Simulation summary

formula  symmetry  system  functional  result
Li2ZnGeS4  Pc  at 300 K  DFT-r2SCAN  phonon thermal conductivity (κph) 7.8 W m⁻¹ K⁻¹; lattice thermal conductivity κ_pure of isotopically pure material 8.0 W m⁻¹ K⁻¹; lattice thermal conductivity including grain-boundary scattering (100 nm grains) 3.8 W m⁻¹ K⁻¹; thermal diffusivity due to phonons 4.4 mm²/s; heat capacity at constant volume (Cv) 1.79 MJ/(m³ K); heat-capacity-weighted anharmonic linewidth-to-frequency ratio in percent 1.3
Al2 C1 O1  #33  absolute temperature 300 K  DFT-r2SCAN  phonon thermal conductivity (κph) 32 W m⁻¹ K⁻¹; lattice thermal conductivity κ_pure of isotopically pure material 32 W m⁻¹ K⁻¹; lattice thermal conductivity including grain-boundary scattering (100 nm grains) 20 W m⁻¹ K⁻¹; thermal diffusivity due to phonons 13 mm²/s; heat capacity at constant volume (Cv) 2.45 MJ/(m³ K); heat-capacity-weighted anharmonic linewidth-to-frequency ratio in percent 0.65
Cr2VS4  C2/m  at 300 K  DFT-r2SCAN  phonon thermal conductivity (κph) 14 W m⁻¹ K⁻¹; lattice thermal conductivity κ_pure of isotopically pure material 14 W m⁻¹ K⁻¹; lattice thermal conductivity including grain-boundary scattering (100 nm grains) 8.1 W m⁻¹ K⁻¹; thermal diffusivity due to phonons 6.6 mm²/s; heat capacity at constant volume (Cv) 2.17 MJ/(m³ K); heat-capacity-weighted anharmonic linewidth-to-frequency ratio in percent 0.61
As1 Rh1 V1  #62  absolute temperature 600 K  DFT-r2SCAN  phonon thermal conductivity (κph) 3.8 W m⁻¹ K⁻¹; lattice thermal conductivity κ_pure of isotopically pure material 3.8 W m⁻¹ K⁻¹; lattice thermal conductivity including grain-boundary scattering (100 nm grains) 2.9 W m⁻¹ K⁻¹; thermal diffusivity due to phonons 1.4 mm²/s; heat capacity at constant volume (Cv) 2.77 MJ/(m³ K); heat-capacity-weighted anharmonic linewidth-to-frequency ratio in percent 1.8
ordered W0.25Mo0.75S2  #187  absolute temperature 300 K  r2SCAN+rVV10  phonon thermal conductivity (κph) 86 W m⁻¹ K⁻¹; lattice thermal conductivity κ_pure of isotopically pure material 110 W m⁻¹ K⁻¹; lattice thermal conductivity including grain-boundary scattering (100 nm grains) 28 W m⁻¹ K⁻¹; thermal diffusivity due to phonons 45 mm²/s; heat capacity at constant volume (Cv) 1.92 MJ/(m³ K); heat-capacity-weighted anharmonic linewidth-to-frequency ratio in percent 0.17
CuIn2AsTe2  I-4m2  at 300 K  r2SCAN+rVV10  phonon thermal conductivity (κph) 8.7 W m⁻¹ K⁻¹; lattice thermal conductivity κ_pure of isotopically pure material 8.8 W m⁻¹ K⁻¹; lattice thermal conductivity including grain-boundary scattering (100 nm grains) 4.1 W m⁻¹ K⁻¹; thermal diffusivity due to phonons 6.4 mm²/s; heat capacity at constant volume (Cv) 1.36 MJ/(m³ K); heat-capacity-weighted anharmonic linewidth-to-frequency ratio in percent 1.4
F3 Rh1  #167  absolute temperature 600 K  DFT-r2SCAN  κL,a 9.6 W m⁻¹ K⁻¹; κL,b 9.6 W m⁻¹ K⁻¹; lattice thermal conductivity along the c axis 15 W m⁻¹ K⁻¹
P1 Sc1 Se4  #12  absolute temperature 600 K  r2SCAN+rVV10  κL,a 1.6 W m⁻¹ K⁻¹; κL,b 0.84 W m⁻¹ K⁻¹; lattice thermal conductivity along the c axis 0.37 W m⁻¹ K⁻¹